tetragonal PbTi0.917Zr0.083O3 with a 180° domain wall parallel to (100), one random arrangement of 180 sites; LDA on r2SCAN+rVV10 geometries (remark: not checked against measurements; the walls aren't all flat); domain wall formation energy per unit area 198 mJ/m²
polar orthorhombic (Pca21) ZrO2 with Ca on 3.12% of the cation sites and compensating vacancies on 1.56% of the O sites, (111) film at 0% biaxial strain, one quasi-random Zr31CaO63 cell, uniform polarization reversal with oxygen crossing the cation planes, through Pbcm; r2SCAN+rVV10; volume per cation site at the transition state 33.47 Å³; computed VBM–CBM gap (at the transition state) 3.8 eV
gas-phase reaction [GaHCl2]2 → 2 GaHCl2; ωB97M-V//PBE0-D3(BJ) (remark: not checked against measurements); reaction enthalpy for dissociation at 298 K 97.1 kJ mol⁻¹; ΔG_r at 298 K and 1 bar 47 kJ mol⁻¹; ΔG_r at 500 K and 1 bar 11 kJ mol⁻¹; ΔG_r at 700 K and 1 bar -24 kJ mol⁻¹
gaseous AlH2(CF3), name: dihydrido(trifluoromethyl)aluminium; PBE0-D3(BJ)//ωB97X-D3(BJ); ionisation energy (vertical) 11.15 eV
Sc- and F-doped o-HfO2 (Pca2₁), Sc on 6.25% of cation sites and F on 3.12% of anion sites, stress-free, one quasi-random Hf30Sc2O62F2 cell, uniform polarization reversal with oxygen crossing the cation planes, through Pbcm; r2SCAN+rVV10; mean anion displacement relative to the cations 0.696 Å; average dynamical charge per anion along the switching path -1.97 e
monoclinic IGZO (space group #10), zinc divacancy, Ga and Zn ordered in rows, charge -1, spin 1/2, about C1 symmetry, nucleus: Ga with 5 O at 1.88 to 2.06 Å, 2.89 Å from the atom with the most spin; DFT-HSE06 (remark: the isotropic part lacks core polarization); ⁶⁹Ga isotropic hyperfine coupling -44.7 MHz; axial hyperfine coupling constant b of ⁶⁹Ga (with A∥ = a + 2b) 1.57 MHz
monoclinic ZrO2 (space group P21/c), F on O's site next to a vacancy of O, in the lowest form on its migration path; DFT-r2SCAN (remark: the pair may not be bound; a rival form or path lies close; not checked against measurements); relaxation volume in charge state +3 with the Fermi level at the valence band maximum -1.2 Å³; relaxation volume for q = +3, E_F at the CBM -0.8 Å³
slab model of the tetragonal Hf0.5Zr0.5O2 (112) surface (P42/nmc, free-standing, 8 cation layers), indexed on a 3.6 × 3.6 × 5.2 Å cell, Hf and Zr in alternate planes, with 1 HF taken up on each face per 37 Å² cell; HSE06 on r2SCAN+rVV10 geometries (remark: not checked against measurements; it may have no barrier to the lower form; rough, as the bare film leaves this phase; only metastable); average adsorption energy E_ads per HF molecule, referenced to the clean slab (negative if favourable) -2.407 eV
a free-standing (111) film of 5 cation layers cut from polar orthorhombic (Pca21) HfO2, polar axis c, with 4 HF taken up on each face per 45 Å² cell; r2SCAN+rVV10 (remark: not checked against measurements); Δd_1,2/d_bulk (cation layers counted from the positive-polarization face) 3.2 %; Δd_2,3/d_bulk (cation layers counted from the positive-polarization face) 0.2 %; Δd_3,4/d_bulk (cation layers counted from the positive-polarization face) 0.7 %; Δd_4,5/d_bulk (cation layers counted from the positive-polarization face) 0.2 %
cubic palladium triphosphide (space group #204), r2SCAN structure; r2SCAN with spin–orbit coupling + Boltzmann transport with a constant mean free path (remark: the same calculation in r2SCAN missed its lab check); Hall carrier concentration n_H at 295 K (from the magnitude of the mean R_H) 1.45 ×10²² cm⁻³; Hall mobility per nm of mean free path at 295 K 1.71 cm2/V·s
the aqueous half-reaction [SnCl(OH)3(H2O)2] + 2 H⁺ + 2 e⁻ ⇌ [SnCl(OH)(H2O)2] + 2 H2O; PBE0-D3(BJ)/SMD//B3LYP-D4 with 12 explicit outer waters (remark: the method's mean absolute error on like measurements is 0.19 V); standard reduction potential vs. SHE 0.18 V
wurtzite AlN (space group P63mc), Ni on Al's site, in its lowest form at each charge; DFT-r2SCAN (remark: not checked against measurements); defect relaxation volume for q = 0 1.4 Å³; formation energy sensitivity to equibiaxial tensile strain in the (001) plane for the defect with charge 0, ∂E_form/∂ε -21 meV/%; formation energy change per unit tensile strain under [100] uniaxial stress, defect charge 0 -7 meV/%
O-precovered Ru(0001) (0.25 ML, hcp sites, 2×2), surface Ru atom (bonded to 9 Ru, and to Cl of the adsorbate; 1.2 Å below the adsorbate-free surface's top heavy atom; one of 3 alike) beside reacted GeCl4 (split into Cl2Ge (on O and Ru) and 2 × Cl (on Ru)), coverage 0.99 per nm²; r2SCAN+rVV10 (remark: other products may be lower); smallest bond length d(Ru–Ru) 2.57 Å; largest bond length d(Ru–Ru) 2.72 Å; distance from surface Ru to the bonded Cl atom of the adsorbate 2.44 Å
reaction Rh(acac)3* → Rh(CH3C(O)CHC(CH2)O)(acac)2* + H* on Rh(111) precovered with 1.3 acac per nm², 1.57 nm² cell, acac: acetylacetonate; harmonic transition-state theory on optB88-vdW//rev-vdW-DF2 (remark: the same calculation in rev-vdW-DF2 missed its lab check on clean surfaces' barriers; may be too fast, as any rise to the separated fragments isn't counted); log10 of the rate constant of the forward reaction in s⁻¹ at 200 °C 8.8; log10 of the rate constant of the forward reaction in s⁻¹ at 300 °C 9.5; log10 of the rate constant of the forward reaction in s⁻¹ at 400 °C 10.0
gas-phase reaction SbCl3(PMe3) → SbCl3 + PMe3; CCSD(T)//PBE0-D3(BJ) (remark: not checked against measurements); bond-breaking enthalpy at 298 K 52.6 kJ mol⁻¹
gaseous PO(OMe), name: methoxooxophosphorus; ωB97M-V//ωB97X-D3(BJ); cation relaxation energy (E_relaxed − E_neutral geometry) -0.28 eV
amorphous In-Ga-Zn-O (In:Ga:Zn = 4:2:3), O atom (bonded to 2 In and 1 Ga at 1.87 to 2.19 Å), defect-free, quenched sample 1; LAK on r2SCAN geometries (remark: such values missed their lab check; a learned potential made the glass); ¹⁷O C_Q 4.12 MHz
reaction Ge(SH)3(g) + e⁻ → Ge(SH)2(g) + SH⁺(g) + 2e⁻; ωB97M-V//ωB97X-D3(BJ) (remark: not checked against measurements); 0 K thermochemical threshold energy 11.67 eV
gas-phase reaction SiHMe(OEt)2 + HF → SiHF(OEt)2 + CH4; PBE0-D3(BJ); absolute value of the TS imaginary frequency 883 cm⁻¹; r‡(F···H), breaking 1.216 Å; r‡(Si···C), breaking 2.114 Å; d(C-H) of the forming bond in the transition state 1.308 Å; d(Si-F) of the forming bond in the transition state 2.021 Å
Ge in place of one Cu atom 2.5 Å below the Cu(110) surface; rev-vdW-DF2 (remark: this method missed its lab check on pure metals); substitution energy of Ge for Cu relative to bulk Ge and bulk Cu 0.09 eV; E_segr from a like site at 3.7 Å depth to this site (negative if exothermic) 0.03 eV
the aqueous cleavage of the Si-C bond of Si(OH)3-CH2SiH3 (a cluster model of SiC or SiCO) by water, 4 further explicit waters, in pure water, associative path; ωB97M-V/C-PCM//B3LYP-D4 (remark: this method missed its lab check; the change with temperature is unreliable); log10 of the Eyring rate constant per bond (s⁻¹) in pure water at 80 °C -16.9; log10 of the Eyring rate constant per bond (s⁻¹) in pure water at 160 °C -13.4
unimolecular decomposition of HSCH2CH2SH(g) to HSCHCH2SH(g) and H(g), parent molecule: 1,2-ethanedithiol; PBE0-D3(BJ)//ωB97X-D3(BJ) (remark: not checked against measurements); D_0 3.75 eV
hydrogen-passivated Si0.5Ge0.5(100)-2×1 surface (one H on each dimer atom), N atom (in F2N; bonded to 2 F, and to Ge of the surface) of reacted NF3 (split into F2N (on Ge) and F (on Si)), coverage 0.82 per nm²; r2SCAN on r2SCAN+rVV10 geometries (remark: one random arrangement of the alloy; other products may be lower; less sure, as electrons probably drifted into a level that the hole pulls down); Bader atomic charge q(N) in the core-hole final state, hole charge counted 0.08 e; number of electrons gained by the adsorbate on core-hole formation from Bader analysis, which overestimates the charge transfer 0.53
Heusler Ni2HfAl (space group #225); DFT-PBEsol; lattice constant a 6.023 Å; vs experiment: a = 6.081 Å (Cu2MnAl type)
HCO(ads) → CH(ads) + O(ads) on Al-terminated RuAl(100); optB88-vdW//rev-vdW-DF2 (remark: not checked against measurements); reaction energy at infinite separation of the adsorbed species -0.51 eV
breakup of the free negative ion NbF4Cl⁻ into NbF4 and Cl⁻ fragments; ωB97M-V//ωB97X-D3(BJ) (remark: not checked against measurements); ΔE_diss(0 K) 2.41 eV
β-Ga2O3 (space group C2/m), interstitial F, with the pure elements as reservoirs; DFT-HSE06 (remark: a lower state may be missing; the guest may have taken a host atom's site; not checked against measurements); E_form at the VBM (q = +3) -2.83 eV; E_form at the VBM (q = +2) -2.33 eV; E_form at the VBM (q = +1) -1.29 eV
Cl–Ru pair (neutral atoms, isolated), lowest electronic state found, head-on collision, by centre-of-mass energy; scalar-relativistic Hartree-Fock (remark: not checked against measurements); closest-approach distance at 1000 eV 0.554 Å; closest-approach distance at 3000 eV 0.3794 Å
3C-silicon carbide, tantalum interstitial defect, charge +3, no free-carrier scattering, 1e20 defects/cm³; r2SCAN + T-matrix and Boltzmann transport (remark: this method missed its lab check on dopants that give free carriers; the defect's scattering is probably a little low; may not be converged in the phonon mesh); phonon thermal conductivity at 300 K including only the defect's force-constant perturbation and not its mass 189 W/(m·K)
the gas-phase reaction Si(CH3)3(NHSi(CH3)3) + SiH3NHSiH3 → Si(CH3)3(N(SiH3)2) + Si(CH3)3(NH2), second reactant: a molecular model of an imide bridge; surface modeled: silicon nitride; ωB97M-V//ωB97X-D3(BJ) (remark: not checked against measurements); ΔH‡(298 K) relative to separated reactants on the singlet surface 132.6 kJ mol⁻¹
the gas-phase ion-pair formation e⁻ + PO2Br → PO2⁺ + Br⁻ + e⁻; B2GP-PLYP-D3(BJ)//ωB97X-D3(BJ) (remark: not checked against measurements); 0 K thermochemical threshold energy 10.24 eV
cyclo[CH2CH2CH2CH2CH]_ads → cyclo[CH2CH2CH2CHCH]_ads + H_ads at the nickel (111) surface; optB88-vdW//rev-vdW-DF2 (remark: not checked against measurements); reaction energy at infinite separation of the adsorbed species -0.50 eV